{"formula": "Ag8Au2Zn intermetallic", "sg": "C2/m, no. 12", "xc": "DFT (r2SCAN)", "volume-normalised absorption cross-section of a small spherical particle in water over 400–700 nm [μm²/μm³]": 45, "volume-normalised absorption cross-section of a small spherical particle in water over 700–1350 nm [μm²/μm³]": 0.66}
{"formula": "Pd5Pt5Au2", "sg": "P-1", "xc": "DFT (r2SCAN)", "μ_Au [Bohr magnetons]": 0.05}